Computed values

r²SCAN predicts that monoclinic Cr5Se8 [C2/m, no. 12] has a formation energy from the elements of -0.8 eV/atom.
r2SCAN+rVV10 gives triclinic SbSeS5 [P1, no. 1] a formation energy from the elements of 0.0 eV/atom.
r²SCAN predicts that triclinic GdSn3V7WO28 [P1, no. 1] has a formation energy from the elements of -2.4 eV/atom.
r2SCAN+U predicts that monoclinic BaW2O6 [C2/m, no. 12] has a formation energy from the elements of -2.5 eV/atom.
r²SCAN predicts that trigonal Ac2SnO [P3121, no. 152] has a formation energy from the elements of -2.0 eV/atom.
r²SCAN predicts that trigonal BaNb2O6 [P-31m, no. 162] has a formation energy from the elements of -3.1 eV/atom.
r²SCAN gives Pd3Pt3Pb2Si [P-62m] a formation energy from the elements of -0.4 eV/atom.
r²SCAN gives trigonal Ho2Rh12As7 [P-3, no. 147] a formation energy from the elements of -0.8 eV/atom.
r²SCAN gives Ti2SbN [Cmcm] a formation energy from the elements of -1.2 eV/atom.
r²SCAN predicts that triclinic KCa2Ta3O10 [P-1, no. 2] (no spin) has a formation energy from the elements of -3.2 eV/atom.
HSEsol gives Li8Sn11RuBr32 [P1] a formation energy from the elements of -1.0 eV/atom.
r2SCAN+rVV10 gives Sc3AsS3 [I4132] a formation energy from the elements of -2.0 eV/atom.
r2SCAN+rVV10 gives ZrNbTe8 [P4/mcc] a formation energy from the elements of -0.5 eV/atom.
r²SCAN gives hexagonal Pt2Te [P63/mmc, no. 194] a formation energy from the elements of -0.2 eV/atom.
r2SCAN+U+rVV10 gives monoclinic NaCaPbBiMn6O16 [Pm, no. 6] a formation energy from the elements of -1.9 eV/atom.
r²SCAN predicts that hexagonal CsHf3N4 [P63/mmc, no. 194] has a formation energy from the elements of -1.6 eV/atom.
r2SCAN+rVV10 gives SiAs4Se8 [F-43m] a formation energy from the elements of -0.2 eV/atom.
r2SCAN+U gives monoclinic Mg3RuW4O16 [P2/c, no. 13] a formation energy from the elements of -2.4 eV/atom.
HSE06 gives BaSrAlTaO6 [F-43m] a formation energy from the elements of -3.1 eV/atom.
r²SCAN gives orthorhombic W2Mn2SiB4 [Immm, no. 71] a formation energy from the elements of -0.3 eV/atom.
r²SCAN gives cubic MgVRh2 [Fm-3m, no. 225] a formation energy from the elements of -0.5 eV/atom.
r²SCAN gives Y2VO4(PO4) [I-4m2] a formation energy from the elements of -3.3 eV/atom.
r²SCAN predicts that orthorhombic Ag2SiSe3 [Imm2, no. 44] has a formation energy from the elements of -0.3 eV/atom.
r²SCAN gives rhombohedral Ag2AuF [R3m, no. 160] a formation energy from the elements of -0.5 eV/atom.
r²SCAN predicts that Nb3AsS6 [P63/mcm] has a formation energy from the elements of -1.0 eV/atom.
r2SCAN+U gives orthorhombic KNaBaCu4O8 [Fmm2, no. 42] a formation energy from the elements of -1.3 eV/atom.
r²SCAN gives rhombohedral CsSbF6 [R-3, no. 148] a formation energy from the elements of -2.8 eV/atom.
r²SCAN gives tetragonal Pt6SnTe [I4mm, no. 107] a formation energy from the elements of -0.2 eV/atom.
r2SCAN+rVV10 predicts that monoclinic La4GaTe3 [P2/c, no. 13] has a formation energy from the elements of -1.6 eV/atom.
r2SCAN+rVV10 gives rhombohedral Mg6Ga2As2Se5 [R-3m, no. 166] a formation energy from the elements of -1.1 eV/atom.
r²SCAN predicts that monoclinic Ag2RuNbO6 [C2, no. 5] has a formation energy from the elements of -1.4 eV/atom.
r²SCAN predicts that tetragonal CoPt2Cu [P4/mmm, no. 123] has a formation energy from the elements of -0.2 eV/atom.